compound & case & theory & remark & C 1s core-level binding energy (CLBE, from the surface's pre-adsorption vacuum level, aligned to one measured peak) [eV] \\
\hline
bare m-ZrO$_2$($\bar{1}$11) surface & C atom (in C12H29N3Ta; bonded to N and 3 C) of reacted Ta(NtBu)(NEt2)3 (split into C12H29N3Ta (on O and Zr) and C4H10N (on Zr)), surface coverage 0.56 nm⁻² & r²SCAN ΔSCF on r²SCAN+rVV10 geometries & its lab check passed, but had no case like this; other products may be lower & 291.15 \\
bare m-HfO$_2$(001) surface & C atom (bonded to 3 H and Si; one of 3 alike) of intact adsorbed SiHMe3, surface coverage 0.95 nm⁻² & HSE06 ΔSCF on r²SCAN+rVV10 geometries & its lab check passed, but had no case like this; the surface is metastable, as it has a lower form; at best metastable, as a reacted form is lower & 289.96 \\
hydroxyl-terminated α-Al$_2$O$_3$(0001) at a bridging OH coverage of 15.3 nm⁻² & C atom (bonded to 3 H and C; one of 4 alike) of intact adsorbed Ti(OEt)4, surface coverage 0.73 nm⁻² & r²SCAN ΔSCF on r²SCAN+rVV10 geometries & its lab check passed, but had no case like this & 289.62 \\
α-cristobalite SiO$_2$(101) surface with 2.4 OSi(CH3)3 and 2.4 OH groups per nm² & C atom (in a molecule with no bond to the surface; bonded to H and 2 C) of intact adsorbed 2,2,6,6-tetramethyl-3,5-heptanedione (enol), surface coverage 0.61 nm⁻² & r²SCAN ΔSCF on r²SCAN+rVV10 geometries & its lab check passed, but had no case like this; one of several forms of this termination & 289.67 \\